Calculated properties

Q: What does MACE-MPA-0 (machine-learned potential) give for LiSr2AgSb2 (P-6m2)?
A: The formation energy per atom is -0.85 eV per atom.

Task: estimate the PBEsol result for VPdSi (P6_3/mmc).
Answer: formation energy per atom -0.46 eV per atom

Q: What does PBEsol give for SrLaZnIn (F-43m)?
A: The formation energy per atom is -0.33 eV per atom.

Q: What does r2SCAN give for Sc4SiGeS2 (I-4m2)?
A: The formation energy per atom is -1.52 eV per atom.

Q: What does rVV10+SOC give for CsY2TlS4 (P-6m2)?
A: The formation energy per atom is -1.84 eV per atom.

Task: estimate the PBEsol result for HfZrB2 (Amm2).
Answer: formation energy per atom -0.75 eV per atom

Q: What does rev-vdW-DF2 give for GeP (R3m)?
A: The formation energy per atom is 0.01 eV per atom.
When GeP (C2/m) is measured, the formation enthalpy is -0.109 eV/atom (298.15 K).

Task: estimate the HSE06 result for TiRuGa (P-62m).
Answer: formation energy per atom -0.69 eV per atom

Task: estimate the r2SCAN result for In2Al2PAs3 (P3m1).
Answer: formation energy per atom -0.49 eV per atom

Q: What does PBEsol give for YW2Si2C (P4/mmm)?
A: The formation energy per atom is -0.42 eV per atom.

Q: What does revTPSS give for AgCdIrH6 (F-43m)?
A: The formation energy per atom is 0.14 eV per atom.

Q: What does MACE-MPA-0 (machine-learned potential) give for BaBe2As2 (I4/mmm)?
A: The formation energy per atom is -0.62 eV per atom.

Task: estimate the HSE06 result for Ti6C3N2 (C2/m).
Answer: formation energy per atom -1.38 eV per atom

Q: What does r2SCAN give for LiTi2C (R3m)?
A: The formation energy per atom is -0.44 eV per atom.

Q: What does optPBE-vdW give for AuCu5Ga2 (I4/mmm)?
A: The formation energy per atom is -0.05 eV per atom.

Q: What does r²SCAN+rVV10 give for CdMgZn3S2Te3 (Cm)?
A: The formation energy per atom is -0.81 eV per atom.

Q: What does SCAN give for Y2Sc2CSn2 (I4/mmm) (remark: doubtful: it includes the strain energy of another functional's geometry)?
A: The formation energy per atom is -0.99 eV per atom.

Q: What does MACE-MPA-0 (machine-learned potential) give for BaCa2Al (P4/mmm)?
A: The formation energy per atom is -0.07 eV per atom.

Q: What does rVV10+SOC give for InGa3PSb3 (P3m1)?
A: The formation energy per atom is -0.10 eV per atom.

Q: What does PBEsol+SOC give for TaPt2 (I4/mmm) (remark: doubtful: it includes the strain energy of another functional's geometry)?
A: The formation energy per atom is -0.70 eV per atom.

Task: estimate the PBEsol result for Ru2CuZn (P4mm).
Answer: formation energy per atom 0.01 eV per atom

Task: estimate the r2SCAN result for Hf6CuAg5 (Cmm2).
Answer: formation energy per atom -0.10 eV per atom

Q: What does PBEsol give for LaRu2Al2B (P4/mmm)?
A: The formation energy per atom is -0.61 eV per atom.

Task: estimate the r2SCAN result for Ag5BiF8 (C2/m).
Answer: formation energy per atom -1.50 eV per atom